formula & system & method & result \\
\hline
HI adsorption on Ru/Si-terminated CsCl-type RuSi(110) & - & rev-vdW-DF2 & zero-point energy change on adsorption 0.03 eV; net Bader charge on the adsorbate 0.14 e; work function change on adsorption (one adsorbate per 0.97 nm²) -0.65 eV; highest harmonic wavenumber of the adsorbate 2018 cm-1 \\
Cl-terminated Ge(001)-(2×1) except at the reaction site & reaction PH3(g) → PH2* + H* (dissociative adsorption) at the two atoms of one dimer (bare Ge and bare Ge), surface cell area 2.56 nm² & r2SCAN+rVV10 & zero-point correction to the activation barrier (from the adsorbed state) -0.11 eV; zero-point correction to the transition-state energy (relative to the separated reactants) -0.02 eV; zero-point correction to the adsorption energy before reaction 0.10 eV; zero-point correction to the reaction energy (from the separated reactants to the product) 0.05 eV \\